DFT results

| Crystal | Symmetry | Case | Functional | Remark | Result |
|---|---|---|---|---|---|
| Pd substituted at the Zr position in non-crystalline Ni50Zr50 | - | mean over sites | PBEsol on r2SCAN geometries | not checked against measurements; a learned potential made the glass; only 1 site gave a value; sites were chosen for an easy hop of the host's atom | binding energy to a neighboring Zr vacancy (positive = attractive) -0.27 eV; ΔE‡ for the hop into a neighboring Zr vacancy 0.53 eV |
| V_Si near the Al2O3/Si(001) interface | - | 3.0 Å into the Si from interface 2, the lower (001) face of Si against Al2O3, at a site bonded to 4 Si, Fermi level at the VBM of Si, against Si | DFT-HSE06 | one site in one model; includes a wider rearrangement of the stack; not checked against measurements | formation energy, charge state -2 5.79 eV |
| α-cristobalite SiO2(101) surface with 2.4 OSi(CH3)3 and 2.4 OH groups per nm² | - | surface O atom (bonded to H and Si, and to Mo of the adsorbate; 3.4 Å below the adsorbate-free surface's top heavy atom) beside intact adsorbed MoCl5, coverage 0.61 per nm² | r2SCAN ΔSCF on r2SCAN+rVV10 geometries | its lab check passed, but had no case like this; one of several forms of this termination | binding energy E_b of the oxygen 1s level with respect to the vacuum level of the surface without adsorbates (calibrated to one measured line) 538.65 eV; XPS chemical shift of O 1s from the substrate component 1.39 eV; initial-state component of the O 1s binding energy shift with respect to the substrate line 1.55 eV; core-hole screening contribution to the O 1s BE shift relative to the substrate signal -0.16 eV |
| the gas-phase dissociation SbCl3(thf)⁺ → SbCl3 + THF⁺ | - | thf: tetrahydrofuran | ωB97M-V//ωB97X-D3(BJ) | not checked against measurements | reaction energy for dissociation at 0 K 0.61 eV |
| the reaction IrCl(CO)3* → IrCl(CO)2* + CO* on Ir(111) precovered with 3.9 C2H5 per nm² | - | 1.03 nm² cell | harmonic transition-state theory on RPBE//rev-vdW-DF2 | the layer rearranges into a higher form than its reference, and a lower one may exist; may be too fast, as any rise to the separated fragments isn't counted | decadic logarithm of the reactive sticking coefficient at 300 °C in the absence of blocking by the layer -12.5 |
| the reaction Al(Me-amd)I2* → Al(Me-amd)I* + I* on Al/Cu-terminated η2-CuAl(001) (axes b < c < a) | - | Me-amd: N,N'-dimethylacetamidinate | harmonic transition-state theory on RPBE//rev-vdW-DF2 | - | decadic logarithm of the forward rate coefficient in s⁻¹ at 200 °C 11.5; decadic logarithm of the forward rate coefficient in s⁻¹ at 300 °C 11.6; decadic logarithm of the forward rate coefficient in s⁻¹ at 400 °C 11.7; common logarithm of the rate constant of the back reaction in s⁻¹ per site, at 300 °C and unit coverages 7.6; log10 of the reaction probability per gas-surface collision at 300 °C -4.6 |
| RuO2 | P4_2/mnm | F interstitial migration, in the slowest direction, within the (001) plane | r2SCAN+rVV10 + harmonic transition-state theory on rescaled r2SCAN geometries and vibrations | not checked against measurements; run without spin, though r2SCAN would give the crystal moments; one saddle of the network is mostly a move of host atoms, with an assumed prefactor; an unconverged hop may be higher; a lower path may have been missed; most of the impurity would be trapped at vacancies, so a measured diffusivity would be lower | log10 of the diffusion coefficient in m²/s at 100 °C -19.2; log10 of the diffusion coefficient in m²/s at 400 °C -14.1; log10 of the diffusion coefficient in m²/s at 800 °C -11.9; Arrhenius activation energy E_a of diffusion at 400 °C 0.82 eV; common logarithm of the diffusion frequency factor D₀ in m²/s at 400 °C -8.0 |
| tantalum- and lithium-doped TiO2 anatase (3 Ta and 1 Li in place of titanium in 16 formula units) | - | lowest arrangement found, stress-free | DFT (LDA) | the same calculation in r2SCAN+rVV10 missed its lab check; the rutile cell can't hold a distortion that may lower it; these methods wrongly put other TiO2 phases below rutile | E − E_rutile -4.3 meV per formula unit |
| loss of one I atom from adsorbed SiI2OCH(CH3)2 to the Si/Ti-terminated Ti5Si3(0001) surface, leaving SiIOCH(CH3)2* and I* | - | - | harmonic transition-state theory on r2SCAN+rVV10//rev-vdW-DF2 | the same calculation in rev-vdW-DF2 missed its lab check on barriers; run without spin, with rev-vdW-DF2's change with spin added; the program warned about an electronic state; the barrier may be far too high, as the path may not begin at the reactant's lowest pose | decadic logarithm of the forward rate coefficient in s⁻¹ at 200 °C 5.7; decadic logarithm of the forward rate coefficient in s⁻¹ at 300 °C 6.9; decadic logarithm of the forward rate coefficient in s⁻¹ at 400 °C 7.7; common logarithm of the rate constant of the back reaction in s⁻¹ per site, at 300 °C and unit coverages -5.4 |
| IrAl | Pm-3m | Zn migration by the vacancy mechanism, on Ir's site, paired with a vacancy of Ir | optB86b-vdW on r2SCAN geometries | the same calculation in r2SCAN missed its lab check; an upper bound | E_a for diffusion at constant c_v 4.37 eV |
| amorphous In-Zn oxide (In:Zn = 2:1) | - | In atom (bonded to 5 O at 2.09 to 2.31 Å), defect-free, quenched sample 8 | DFT-r2SCAN | such values missed their lab check, which had only other elements; a learned potential made the glass | ¹¹⁵In NMR quadrupolar coupling parameter C_Q 214 MHz; asymmetry η_Q of the quadrupole coupling tensor 0.40 |
| O vacancy with 2 H atoms added near the interface between orthorhombic HfO2(100) and amorphous SiO2 | - | 0.3 Å into the orthorhombic HfO2 from interface 1 | DFT-HSE06 | one site in one model; the passivant doesn't stay bonded at the defect; its depth differs with its charge; this method missed its lab check | a_iso (177Hf, atom with the most spin, q = +3) 248.9 MHz |
| diamond-cubic Ge | Fd-3m | Fe_i center, at the measured lattice, charge +1, spin 3/2, about C3v symmetry, nucleus: Fe with 10 Ge at 2.52 to 2.92 Å, part of the defect and with the most spin | DFT-HSE06 | transition-metal guests' couplings missed their lab check; the orbital term is left out, and may be large | ⁵⁷Fe hyperfine principal value of smallest magnitude -10.3 MHz; ⁵⁷Fe hyperfine principal value of intermediate magnitude -15.8 MHz; principal ⁵⁷Fe hyperfine coupling constant of largest magnitude -15.8 MHz; core-polarization contribution to the ⁵⁷Fe isotropic hyperfine coupling constant -30.7 MHz |
| interstitially incorporated C close to where the SiO2 film meets the 4H-SiC(1-100) substrate | - | 6.2 Å into the 4H-SiC from interface 2, bonded to 1 C + 2 Si at charge +2, bonded to 4 Si at charge -2 | DFT-HSE06 | one site in one model; the defect moves or rebonds away from this site; its depth differs with its charge; this method missed its lab check; includes rebonding | E_opt(-1 → -2) above E_V of 4H-SiC 3.42 eV; energy gained by relaxing the defect in charge state -2 from the geometry of charge state -1 0.50 eV; E_opt(-2 → -1) above E_V of 4H-SiC 2.33 eV; energy gained by relaxing the defect in charge state -1 from the geometry of charge state -2 0.59 eV; 1D configuration coordinate offset ΔQ, charge states -1/-2 12.7 amu^½ Å |
| Hf–N bond scission by HCl(aq) in the HfF3-NHHf(OH)3 cluster model of an oxidized Hf nitride surface | - | 3 further explicit waters, etchant at 1 mol/L, its parts already together, a path on which the metal first binds the new group | ωB97M-V/C-PCM//B3LYP-D4 | this method missed its lab check; includes the metal's uptake of water; the metal may hold too few waters; forms with a further bridge, which can be much lower, were left out | complexation free energy at 25 °C (reactant complex minus separated reactants) -231.1 kJ mol⁻¹; activation free energy from the separated reactants to the first transition state (Hf–Cl bond formation) at 25 °C -210.4 kJ mol⁻¹; Gibbs free energy of the intermediate (bond intact, new non-water ligand on the metal) relative to the separated reactants at 25 °C -279.7 kJ mol⁻¹; Gibbs free energy of TS2 (Hf–N bond cleavage) relative to the separated reactants at 25 °C -203.6 kJ mol⁻¹; relative free energy of the product complex (PC) at 25 °C, with the sum of the isolated reactants set to zero -307.4 kJ mol⁻¹ |
| V_O–2H complex near the Si4O5N2/Si(001) interface | - | 4.7 Å into the amorphous Si4O5N2 from interface 1 | DFT-HSE06 | one site in one model; the passivant doesn't stay bonded at the defect; the defect moves or rebonds away from this site; its rebonding leaves an atom further out short of a bond | net spin polarization N↑ − N↓ in charge state +3 1 Bohr magnetons; largest atomic Hirshfeld spin population, on Si, charge state +3 0.67 Bohr magnetons |
| bare Co(0001) surface | - | ordered monolayer of the carboxylic acid C13H23F3O2 (R-COOH → RCOO* + ½ H2, R = 12,12,12-trifluorododecyl) | BEEF-vdW on rev-vdW-DF2 geometries | not checked against measurements; a small difference, which magnifies errors | ΔE_rxn per additional molecule for a coverage change from 3.17 to 3.81 nm⁻² (exothermic if negative) -1.6 eV; ΔE_rxn per additional molecule for a coverage change from 3.81 to 4.76 nm⁻² (exothermic if negative) -1.2 eV |
| near-interfacial V_O center in the SiO2 (amorphous)/β-Ga2O3(010) stack | - | 4.3 Å into the amorphous SiO2 from interface 1, at a site bonded to 2 Si, Fermi level at the VBM of β-Ga2O3, against O2 molecules | DFT-r2SCAN | one site in one model; a nearby site is lower; a lower state of another sort isn't counted; not converged with the cell's size; not checked against measurements | formation energy, charge state +2 2.43 eV |
| CHCHC* → CHC* + CH* on the Al/Cu-terminated θ-CuAl2(101) surface | - | - | RPBE//rev-vdW-DF2 | not checked against measurements | energy change of the surface reaction, each species adsorbed on its own 1.13 eV |
| one Mn interstitial in carbon-doped oxide (SiCOH) with one in four bridges being CH2 | - | charge +1, mean over cells | HSE06 on r2SCAN geometries | not checked against measurements; the glass is a bond-switching model; a lower path may be missing | barrier to diffuse 10 Å from its lowest-energy site 0.90 eV |
| InGaZnO4 | P2/m | W_In–V_Ga complex, Ga and Zn ordered in rows, charge -1, spin 1/2, on the In site with 6 O at a mean 2.19 Å, about C1 symmetry, nucleus: Ga with 5 O at 1.85 to 2.15 Å, 3.67 Å from the atom with the most spin | r2SCAN on HSE06 geometries | sensitive to the k-mesh | e²qQ/h for ⁶⁹Ga 17.1 MHz; local spin population from Voronoi analysis 0.002 electrons |
| amorphous multicomponent oxide with In, Ga and Zn cations in a mole ratio of 2:3:1 | - | Ga atom (with a share of the trapped electrons; neighbours O at 1.92, 1.92 and 1.93 Å; nearest metal Zn at 2.54 Å; 1.42 Å from the defect) at an O vacancy with one H 2.5 Å away (charge -1; as H on metal; the missing O was bonded to 2 Ga and 1 Zn; the metals nearest to the vacant site are Ga at 1.4 Å, Zn at 1.6 Å, Ga at 2.9 Å, Ga at 3.4 Å and Zn at 3.4 Å) | DFT-r2SCAN | not checked against measurements; a learned potential made the glass; metals trap two of the electrons, and in HSE06 such forms are almost never as stable as charge +1; without the cell's charged background, about 0.2 eV higher per unit of positive charge; with the core hole its sign may differ | initial-state ΔBE(Ga 1s) vs. the Ga mean in the defect-free film -0.30 eV; Ga 1s BE shift (initial state only, same atom, defective minus pristine) -0.34 eV |
| amorphous indium-zinc oxide (1:2 In:Zn) | - | Zn atom (bonded to 4 O; 3.94 Å from the defect) at an O vacancy holding two H (charge 0; as two H on metals; the missing O was bonded to 2 In and 1 Zn; nearest metals Zn at 1.8 Å, In at 1.9 Å, In at 2.4 Å, In at 3.1 Å and Zn at 3.6 Å) | DFT-r2SCAN | such values missed their lab check; a learned potential made the glass; the sign means little, as η is near 1 | ⁶⁷Zn NMR quadrupolar coupling parameter C_Q -25.1 MHz; asymmetry η_Q of the quadrupole coupling tensor 0.92 |
| 4H-SiC | P6_3mc | C_Si–S_C complex, in its lowest form at each charge | DFT-r2SCAN | not checked against measurements | (+/0) defect level above the top of the valence band 1.94 eV; pressure coefficient of the (+1/0) charge transition level with respect to the valence band edge -1 meV/GPa; rate of change with pressure of E_C − E_T for the (+1/0) level 3 meV/GPa |